formula & space group & system & functional & remark & result \\
\hline
an isolated pair of neutral Be and K atoms & - & lowest electronic state found, positive if the K end is positive & scalar-relativistic r2SCAN & - & dipole moment (0.3 Å apart) 1.47 D; dipole moment (0.35 Å apart) 1.27 D; dipole moment (0.4 Å apart) 1.12 D; dipole moment (0.45 Å apart) 1.00 D; dipole moment (0.5 Å apart) 0.88 D; dipole moment (0.6 Å apart) 0.40 D \\
β-Ga2O3 & C2/m & C on O's site next to Si on Ga's site, charge -1, on the O site with 4 Ga at 1.87 to 2.07 Å and the Ga site with 4 O at 1.84 to 1.87 Å, atom: C with 1 Si at 1.76 Å and 3 Ga at 1.95 to 2.00 Å, part of the defect & r2SCAN ΔSCF & such values missed their lab check; less sure, as charge may have moved towards the hole & core-level C 1s binding-energy shift (relative to interstitial C at charge +4) -11.59 eV; final-state (screening) part of the C 1s shift (relative to interstitial C at charge +4) -1.08 eV \\
amorphous TiO$_2$ surface with an OH density of 4.1 nm⁻² & - & reaction C5H13O3Si* + H2 → C5H14O3Si + H* at a full inhibitor layer of trimethoxy(propyl)silane (bound by Si(nPr)(OMe)3 + H* → SiC5H13O2* + CH4O; 2.0 per nm²), 1.46 nm² cell, gas at 10 Pa & transition-state theory on optB88-vdW//r2SCAN+rVV10 & r2SCAN+rVV10 missed its lab check on layers' densities and losses; one patch of a glass that a learned potential made; the loss may only thin the layer; with estimated vibrations & log10 of the net rate per site in s⁻¹, ignoring competing reactions (150 °C) -23.9; log10 of the net rate per site in s⁻¹, ignoring competing reactions (250 °C) -17.5; log10 of the net rate per site in s⁻¹, ignoring competing reactions (350 °C) -13.6; log10 of the net rate per site in s⁻¹, ignoring competing reactions (450 °C) -11.3 \\
amorphous InGaZnO4 (cooled at 3 K/ps) & - & Zn atom (with a share of the trapped electrons; neighbours O at 1.93, 2.05 and 2.20 Å; nearest metal Ga at 2.39 Å; 4.01 Å from the defect) at interstitial H (charge -1; as a hydroxyl; nearest metals Ga at 2.4 Å, Zn at 2.5 Å, Zn at 2.6 Å, In at 2.7 Å and In at 2.8 Å) & LAK ΔSCF on r2SCAN geometries & not checked against measurements; a learned potential made the glass; metals trap two of the electrons, and in HSE06 such forms are almost never as stable as charge +1; includes a lasting rearrangement of the glass; without the cell's charged background, about 0.2 eV higher per unit of positive charge & core-level Zn 2p binding-energy shift (relative to its element's mean in the defect-free film) 0.05 eV \\
the gas-phase dissociative electron attachment e⁻ + TiCl3(OSiH3) → TiCl2(OSiH3)⁻ + Cl & - & - & CCSD(T)//ωB97X-D3(BJ) & not checked against measurements; some of this molecule's thresholds have a large triples correction & thermochemical threshold energy at 0 K 2.50 eV \\
the aqueous cleavage of the Ge-Ge bond of GeH2(GeH3)-GeH3 (a cluster model of germanium) by HF & - & 3 further explicit waters, etchant at 1 mol/L, direct path with no adduct & ωB97M-V/SMD//B3LYP-D4 & this method missed its lab check & electronic energy of the reactant complex relative to the separated reactants -23.0 kJ/mol; electronic energy of the transition state relative to the separated reactants (Ge-F forms, Ge-Ge breaks and 4 H transfers) 119.8 kJ/mol; electronic energy of the product complex relative to the separated reactants -7.7 kJ/mol \\
F_O in amorphous In-Zn oxide (In:Zn = 1:1) & - & at an O site originally bonded to Zn at 1.97 Å, In at 2.17 Å, In at 2.17 Å, In at 2.22 Å, Fermi level at the conduction band minimum, against ½F2 and ½O2 & HSE06 (relaxed in HSE06) & a learned potential made the glass; not checked against measurements; one site in one model & formation energy (charge +1) -1.44 eV \\
CH$_2$C(C)CO* on Ru(10$\bar{1}$5) & - & - & rev-vdW-DF2 & this method missed its lab check & formation energy (against CH4(g), H2O(g) and H2(g)) 3.64 eV \\